{"formula": "orthorhombic LiC(101) on top of cubic Si(110)", "xc": "r²SCAN+rVV10 with HSE06 band edges", "valence offset (film less substrate) [eV]": -2.32, "conduction offset (film less substrate) [eV]": 1.20}
{"formula": "P-3m1 MgI2(01-11) on R-3m NaYS2(10-14), fit 2", "xc": "r²SCAN+rVV10 with HSE06 band edges", "valence offset (film less substrate) [eV]": 0.183, "conduction offset (film less substrate) [eV]": 1.14}
{"formula": "orthorhombic OsP2(101) on top of cubic LiI(100)", "xc": "r²SCAN+rVV10 with HSE06 band edges", "valence offset (film less substrate) [eV]": 1.65, "conduction offset (film less substrate) [eV]": -1.93}
{"formula": "hexagonal BeO(10-10) on top of cubic PbSe(100)", "xc": "r²SCAN+rVV10 with HSE06 band edges", "valence offset (film less substrate) [eV]": -3.76, "conduction offset (film less substrate) [eV]": 5.52}
{"formula": "tetragonal ZnGa2Se4(100) on top of orthorhombic Rh2O3(100)", "xc": "r²SCAN+rVV10 with HSE06 band edges", "valence offset (film less substrate) [eV]": 0.619, "conduction offset (film less substrate) [eV]": 0.484}
{"formula": "tetragonal Bi2OS2(001) on top of tetragonal Sr2TiO4(001)", "xc": "r²SCAN+rVV10 with HSE06 band edges", "valence offset (film less substrate) [eV]": 1.19, "conduction offset (film less substrate) [eV]": -1.41}
{"formula": "Pmn21 Cu3PSe4(010) on P-3m1 HfS2(0001)", "xc": "r²SCAN+rVV10 with HSE06 band edges", "valence offset (film less substrate) [eV]": 1.07, "conduction offset (film less substrate) [eV]": 0.293}
{"formula": "cubic ZnCr2O4(100) on top of rhombohedral NaYS2(10-14)", "xc": "r²SCAN+rVV10 with HSE06 band edges", "valence offset (film less substrate) [eV]": -0.662, "conduction offset (film less substrate) [eV]": 0.412}
{"formula": "P42/mnm MnO2(101) on I41/a SrAu2O4(110)", "xc": "r²SCAN+rVV10 with HSE06 band edges", "valence offset (film less substrate) [eV]": -0.0279, "conduction offset (film less substrate) [eV]": -1.38}
{"formula": "tetragonal AlGaAs2(100) [zincblende (110)] on top of tetragonal Cu2WS4(001), fit 2", "xc": "r²SCAN+rVV10 with HSE06 band edges", "valence offset (film less substrate) [eV]": 1.46, "conduction offset (film less substrate) [eV]": 0.913}
{"formula": "orthorhombic Zn2SnO4(101) [spinel (111)] on top of cubic Ar(111), fit 2", "xc": "r²SCAN+rVV10 with HSE06 band edges", "valence offset (film less substrate) [eV]": 4.85, "conduction offset (film less substrate) [eV]": -2.74}
{"formula": "cubic BN(110) on top of tetragonal BaO2(110), fit 3", "xc": "r²SCAN+rVV10 with HSE06 band edges", "valence offset (film less substrate) [eV]": -0.204, "conduction offset (film less substrate) [eV]": 1.73}
{"formula": "tetragonal HfO2(001) on top of rhombohedral BaGeF6(10-10)", "xc": "r²SCAN+rVV10 with HSE06 band edges", "valence offset (film less substrate) [eV]": 2.84, "conduction offset (film less substrate) [eV]": 0.586}
{"formula": "hexagonal BeO(10-10) on top of rhombohedral InSe(0001)", "xc": "r²SCAN+rVV10 with HSE06 band edges", "valence offset (film less substrate) [eV]": -2.87, "conduction offset (film less substrate) [eV]": 5.60}
{"formula": "cubic Mg3NF3(100) on top of orthorhombic LaOS(201)", "xc": "r²SCAN+rVV10 with HSE06 band edges", "valence offset (film less substrate) [eV]": -1.40, "conduction offset (film less substrate) [eV]": 1.57}
{"formula": "rhombohedral Bi2Te2S(0001) on top of HfO2(010) (Pbca)", "xc": "r²SCAN+rVV10 with HSE06 band edges", "valence offset (film less substrate) [eV]": 2.73, "conduction offset (film less substrate) [eV]": -3.05}
{"formula": "cubic MgO(100) on top of tetragonal Ba2ZnN2(001)", "xc": "r²SCAN+rVV10 with HSE06 band edges", "valence offset (film less substrate) [eV]": -2.49, "conduction offset (film less substrate) [eV]": 3.02}
{"formula": "cubic BaTe(100) on top of monoclinic ZrSe3(001)", "xc": "r²SCAN+rVV10 with HSE06 band edges", "valence offset (film less substrate) [eV]": 0.961, "conduction offset (film less substrate) [eV]": 2.06}
{"formula": "rhombohedral Ge4As2Te7(0001) on top of tetragonal Sr4P2O(101)", "xc": "r²SCAN+rVV10 with HSE06 band edges", "valence offset (film less substrate) [eV]": 0.374}
{"formula": "cubic K3OI(100) on top of cubic Si(110), fit 3", "xc": "r²SCAN+rVV10 with HSE06 band edges", "valence offset (film less substrate) [eV]": -2.37, "conduction offset (film less substrate) [eV]": -1.13}
{"formula": "orthorhombic RuSb2(010) on top of tetragonal CuInSe2(101)", "xc": "r²SCAN+rVV10 with HSE06 band edges", "valence offset (film less substrate) [eV]": 0.184, "conduction offset (film less substrate) [eV]": -0.0356}
{"formula": "I4/mcm TlInSe2(100) on I-42d CuInSe2(101)", "xc": "r²SCAN+rVV10 with HSE06 band edges", "valence offset (film less substrate) [eV]": -0.342, "conduction offset (film less substrate) [eV]": -0.135}
{"formula": "orthorhombic AlGaN2(100) [wurtzite (11-20)] on top of tetragonal ZnGeP2(100)", "xc": "r²SCAN+rVV10 with HSE06 band edges", "valence offset (film less substrate) [eV]": -1.47, "conduction offset (film less substrate) [eV]": 1.05}
{"formula": "P42/nmc HfO2(001) on P4/nmm LaOF(001)", "xc": "r²SCAN+rVV10 with HSE06 band edges", "valence offset (film less substrate) [eV]": -1.10, "conduction offset (film less substrate) [eV]": -1.19}
{"formula": "R-3m CuAlO2(01-12) on F-43m BAs(110)", "xc": "r²SCAN+rVV10 with HSE06 band edges", "valence offset (film less substrate) [eV]": -1.28, "conduction offset (film less substrate) [eV]": 0.467}
{"formula": "cubic LiCl(100) on top of tetragonal CaZnF4(001)", "xc": "r²SCAN+rVV10 with HSE06 band edges", "valence offset (film less substrate) [eV]": 2.11, "conduction offset (film less substrate) [eV]": 2.18}
{"formula": "P-4m2 Si3Ge(112) [diamond structure (110)] on P4/nmm SnO(001), fit 2", "xc": "r²SCAN+rVV10 with HSE06 band edges", "valence offset (film less substrate) [eV]": -0.0953, "conduction offset (film less substrate) [eV]": 0.488}
{"formula": "hexagonal BaAgP(10-10) on top of orthorhombic GeS(100)", "xc": "r²SCAN+rVV10 with HSE06 band edges", "valence offset (film less substrate) [eV]": 1.22, "conduction offset (film less substrate) [eV]": 0.263}
{"formula": "orthorhombic Ag3PS4(110) on top of hexagonal ZnO(10-10)", "xc": "r²SCAN+rVV10 with HSE06 band edges", "valence offset (film less substrate) [eV]": 1.20, "conduction offset (film less substrate) [eV]": 0.973}
{"formula": "cubic MgSc2S4(100) on top of tetragonal ZnGa2S4(100)", "xc": "r²SCAN+rVV10 with HSE06 band edges", "valence offset (film less substrate) [eV]": 0.191, "conduction offset (film less substrate) [eV]": -0.773}
{"formula": "cubic AlSb(110) on top of tetragonal CuGaSe2(101)", "xc": "r²SCAN+rVV10 with HSE06 band edges", "valence offset (film less substrate) [eV]": 0.462, "conduction offset (film less substrate) [eV]": 0.653}
{"formula": "trigonal Cs2PtC2(10-10) on top of cubic Gd2O3(110)", "xc": "r²SCAN+rVV10 with HSE06 band edges", "remark": "4f levels left out", "valence offset (film less substrate) [eV]": 2.51, "conduction offset (film less substrate) [eV]": -1.37}